First-principles data

- CsScGeS₄ in I222, #23: r2SCAN+rVV10 density ρ 2.84 g/cm3, formation energy with respect to competing phases 113 meV per atom, E$_{coh}$ 4.33 eV per atom
- Al$_2$SiC$_2$ in P3m1, treated as non-magnetic: r2SCAN formation energy from the elements -0.12 eV per atom
- YMnAl$_4$ in F-43m: r2SCAN calculated band-gap energy 0.00 eV
- Ge$_3$As$_2$Se$_3$ in C2: r2SCAN+rVV10 formation energy from the elements -0.17 eV per atom
- Mn$_2$Tl$_3$As$_2$ in I4/mmm: r2SCAN with spin-orbit coupling, self-consistent magnetic anisotropy constant K (r²SCAN, self-consistent) 0.17 MJ/m³, magnetocrystalline anisotropy energy (MAE) per magnetic atom from self-consistent r²SCAN calculations 0.089 meV
- K$_5$HfO$_3$N in P2$_1$/c: r2SCAN magnetic moment 0.00 μB/atom
- MgAl2O4 spinel in Fd-3m: r2SCAN shear elastic modulus 107 GPa, modulus of elasticity 272 GPa; vs measured: shear modulus = 108 GPa (spinel, single crystal, 298 K, Hill average from single-crystal elastic constants), Young's modulus = 260 GPa (spinel, 298 K)
- TaFe$_2$C in I4/mmm, (001) surface: r2SCAN surface energy σ 1.83 J m⁻²
- ZnInTe in Pmm2: r2SCAN+rVV10 density ρ 6.05 g/cm3, formation energy with respect to competing phases 103 meV per atom, E$_{coh}$ 2.53 eV per atom, density of states at the Fermi level 0.23 per eV per atom
- CuTe2F in P21/c: optB86b-vdW calculated band-gap energy 0.00 eV
- Zn$_2$ZrTiTe$_6$ in C2/m: r2SCAN+rVV10 (remark: the magnetic order is undecided) site magnetic moment (max.) 0.09 μB, net magnetization 0.00 T, spin polarization ratio at the Fermi energy (absolute value) 36 %, energy of the lowest non-ferromagnetic order relative to the ferromagnetic state 0.0 meV per magnetic atom
- MoSe$_3$ (molybdenum triselenide) in P2$_1$: r2SCAN+rVV10 volume per atom 24.1 Å³/atom
- GaNbWO$_6$ in P2$_1$: r2SCAN density ρ 7.55 g/cm3, formation energy with respect to competing phases 26 meV per atom, E$_{coh}$ 6.19 eV per atom
- RbNdTa$_2$O$_6$ in R-3m: r2SCAN formation energy from the elements -2.74 eV per atom
- Ni$_2$FeRuO$_6$ in R3: r2SCAN+U site magnetic moment (max.) 3.85 μB, net magnetization 0.23 T, energy of the lowest non-ferromagnetic order relative to the ferromagnetic state -177 meV per magnetic atom
- CrFeP in P-62m: r2SCAN site magnetic moment (max.) 2.69 μB, net magnetization 0.00 T, spin polarization ratio at the Fermi energy (absolute value) 0.00 %, energy of the lowest non-ferromagnetic order relative to the ferromagnetic state -85 meV per magnetic atom
- Mn$_4$IrGa in P2$_1$/m, (211) surface: r2SCAN surface energy σ 1.53 J m⁻²
- NbPO$_5$ (niobium oxide phosphate) in C2: r2SCANh calculated band-gap energy 3.94 eV
- LaSc3InN5 in P3: r2SCAN volume per atom 13.6 Å³/atom
- BeGe2P2 in F222: r2SCAN+rVV10 volume per atom 18.4 Å³/atom
- MgAl$_2$SiN$_4$ in Pmn2$_1$: HSE06 calculated minimum direct band gap 5.80 eV
- Na$_2$ZnH$_2$O in Cmc2$_1$: G0W0@HSE06 lowest direct QP gap from one-shot GW starting from HSE06 5.86 eV, excess of the smallest direct quasiparticle bandgap over the fundamental one in one-shot GW from HSE06 0.07 eV
- Co2Zr2TaN5 in C2/m: r2SCAN site magnetic moment (max.) 1.89 μB, net magnetization 0.00 T, energy of the lowest non-ferromagnetic order relative to the ferromagnetic state -55 meV per magnetic atom
- BaVO$_3$ in Pm-3m, double counting: following, bands: r2scan, kelvin: 600: r2SCAN+DMFT at 600 K, paramagnetic E$_g$ (DMFT, paramagnetic) 0.0 eV, max. long-lived local moment m$_z$ (DMFT, PM phase) 0.44 μB, largest unscreened (instantaneous) local moment along one axis within DMFT 1.57 μB
- CsNa$_2$SbSe$_4$ in I-42m: r2SCAN+rVV10 shear elastic modulus 8 GPa, modulus of elasticity 21 GPa
- YCo4Al8 in I4/mmm: r2SCAN density ρ 4.88 g/cm3, formation energy with respect to competing phases 49 meV per atom, E$_{coh}$ 4.45 eV per atom, density of states at the Fermi level 0.50 per eV per atom
- Cr$_3$As$_7$ in Im-3m, double counting: fixed, bands: pbesol, kelvin: 600: PBEsol+DMFT at 600 K with a fixed double counting, paramagnetic E$_g$ (DMFT, paramagnetic) 0.0 eV, m*/m$_{DFT}$ from DMFT 1.37, Sommerfeld coefficient γ per formula unit from DMFT 47.1 mJ/(mol K²), max. long-lived local moment m$_z$ (DMFT, PM phase) 0.55 μB, largest unscreened (instantaneous) local moment along one axis within DMFT 2.00 μB
- Cr$_2$CAs in R-3m, double counting: fixed, bands: r2scan, kelvin: 600: r2SCAN+DMFT at 600 K with a fixed double counting percentage of magnetic-ion-derived states at the poorer edge of the DMFT gap E$_g$, reported as 0 if E$_g$ is zero or set by a wide band 0.00 %
- Ba$_3$In$_2$F$_{12}$ in P4/mbm: r2SCAN formation energy from the elements -3.60 eV per atom
- Mn$_2$Sb$_2$O$_7$ (manganese pyroantimonate) in Fd-3m: r2SCAN+U net moment per magnetic atom from an unconstrained noncollinear calculation 0.00 μB
- L10 MnIr in P4/mmm: r2SCAN bulk elastic modulus 225 GPa
- Zr$_2$W$_2$Mn$_3$ in P6/mmm: r2SCAN bulk elastic modulus 143 GPa